Simulation summary

the reaction MoOCl4* → MoOCl3* + Cl* on Mo(110) precovered with 8.0 Cl per nm², 1.12 nm² cell; optB88-vdW//rev-vdW-DF2 (remark: the same calculation in rev-vdW-DF2 missed its lab check on clean surfaces' barriers; the layer rearranges into a higher form than its reference, and a lower one may exist; only an estimate, as no saddle converged; it binds differently on the clean surface; the clean surface's value is doubtful); transition-state energy relative to that on the clean surface, both referenced to the gas phase: 4.82 eV